Crystal	Space group	Case	Functional	Remark	Result
one Ga atom on defect-free freestanding single-layer GaSe	-	adsorption site, 64-atom periodic sheet	HSE06+rVV10 on r2SCAN+rVV10 geometries	-	highest occupied level relative to vacuum on the atom side -3.82 eV; lowest unoccupied level relative to vacuum on the atom side -3.29 eV
an isolated pair of neutral C and Ir atoms	-	lowest electronic state found, head-on collision, by centre-of-mass energy	scalar-relativistic Hartree-Fock	not checked against measurements	r_min at 300 eV 0.648 angstrom; r_min at 1000 eV 0.4454 angstrom; r_min at 3000 eV 0.2968 angstrom
(0001) face of bare cobalt	-	ordered monolayer of the carboxylic acid C5H10O2 (R-COOH → RCOO* + ½ H2, R = butyl), 1-molecule cell, 4.76 molecules/nm²	rev-vdW-DF2	not checked against measurements; uncertain by about 0.2 μB	coating-induced spin moment change of the ferromagnetic slab 0.0 μB per molecule
pseudomorphic Pd on monolayer WSe2	-	-	PBEsol	the same calculation in r2SCAN+rVV10 missed its lab check on wetting	differential formation energy per atom of monolayer 1, unstrained bulk metal reference (wetting if negative) 1.58 eV; differential formation energy per atom of monolayer 2 (reference: unstrained bulk metal) 0.64 eV; differential formation energy per atom of monolayer 3 (reference: unstrained bulk metal) 0.29 eV; change in surface energy on adding the first monolayer, relative to the bulk metal 2.72 J/m²; first-layer binding energy per atom with respect to isolated gas-phase atoms (positive if bound) 2.87 eV
antipolar Pbca Hf₀.₅Zr₀.₅O₂ with a cation-site Al fraction of 6.25% and O-site vacancy fractions of 1.56% compensating plus 3.12% uncompensated	-	0 GPa, Hf₁₅Zr₁₅Al₂O₆₁ quasirandom supercell, single configuration	r2SCAN	not checked against measurements	shortest edge length of the pseudo-cubic unit cell 5.012 angstrom; second-longest pseudocubic lattice parameter 5.055 angstrom; largest pseudocubic lattice parameter 5.206 angstrom
Cu/Cu(111), single adatom at an A-type step with alternating Cu and Ni edge atoms	-	-	PBEsol	the added element's arrangement is assumed	energy at the lower step edge relative to the terrace -0.766 eV
anatase TiO₂	-	Hᵢ-N_O associate, charge +1, spin 1/2, about Cs symmetry, nucleus: N with 1 H at 1.03 Å and 3 Ti at 2.07 to 2.47 Å, part of the defect and with the most spin	HSE06	this charge is never the stable one	a_iso(¹⁴N) 24.3 MHz; dipolar hyperfine coupling T of ¹⁴N (A∥ = A_iso + 2T) 38.2 MHz; C_Q(¹⁴N) 5.10 MHz; η_Q 0.56; Voronoi atomic spin population ρ 0.774 electrons; integrated s spin density inside the atomic PAW sphere 0.019 electrons
CoZr₆As₂	No. 189	r2SCAN-relaxed structure	PBEsol + Boltzmann transport with a constant mean free path	the same calculation in r2SCAN missed its lab check; so anisotropic that a polycrystal's value can lie far from the mean	low-field ordinary Hall constant at 295 K for a field applied along the a direction (positive if hole-like) -0.067 ×10⁻¹⁰ m³/C; R_H (ordinary, B → 0, B ∥ c, T = 295 K, negative if electron-like) 7.91 ×10⁻¹⁰ m³/C; direction-averaged initial slope dρ_H/dB of the ordinary Hall resistivity at 295 K (negative if electron-like) 2.59 ×10⁻¹⁰ m³/C
intact O₂ molecule in the interstitial space of amorphous In–Ga–Zn oxide (In/Ga/Zn = 4/1/1)	-	site beside a cavity, triplet O₂ when q = 0, no metal–O bond at either end	HSE06 (relaxed in HSE06)	a learned potential made the glass; not checked against measurements, and a related check on crystals missed; one site in one model	transition level ε(0/2-) measured down from the CBM 0.22 eV; transition level ε(0/-) measured down from the CBM 0.57 eV; transition level ε(-/2-) measured down from the CBM -0.12 eV
a-InGaZnO₄	-	In atom (bonded to 4 O; to 5 O without the defect; 2.45 Å from the defect) at an O vacancy holding one H (charge -1; as H on metal; the missing O was bonded to 3 In and 1 Zn; nearest metals In at 2.1 Å, Zn at 2.3 Å, In at 2.5 Å, In at 2.8 Å and Ga at 3.0 Å)	LAK on r2SCAN geometries	such values missed their lab check, which had only other elements; a learned potential made the glass; it may ionize in a larger cell; metals trap two of the electrons, and in HSE06 such forms are almost never as stable as charge +1; includes a lasting rearrangement of the glass	¹¹⁵In NMR quadrupolar coupling parameter C_Q -248 MHz
Pt₂Si	No. 139	0.2 atomic percent excess silicon	r2SCAN + transition-state theory with r2SCAN vibrations	this method missed its lab check on diffusion in compounds; a lower path may exist	E_a of Pt net-transport diffusivity (not tracer) at 300 °C, ∥ c 1.09 eV; log10 D_Pt (cm²/s) at 100 °C, ∥ c, net transport, not tracer -19.7; log10 D_Pt (cm²/s) at 300 °C, ∥ c, net transport, not tracer -14.5; log10 D_Pt (cm²/s) at 400 °C, ∥ c, net transport, not tracer -13.1; pre-exponential factor of the net-transport (non-tracer) diffusion coefficient of Pt along the c axis 1e-05 cm²/s; activation volume for net-transport (non-tracer) diffusion of Pt along the c axis 0.40 atomic volumes
adsorbed H₂ on Ni/Si-terminated NiSi(111)	-	-	optB88-vdW//rev-vdW-DF2	the same calculation in rev-vdW-DF2 missed its lab check on binding energies	harmonic ΔG_ads at 200 °C, 10 Pa 0.56 eV; harmonic ΔG_ads at 300 °C, 10 Pa 0.69 eV; harmonic ΔG_ads at 400 °C, 10 Pa 0.81 eV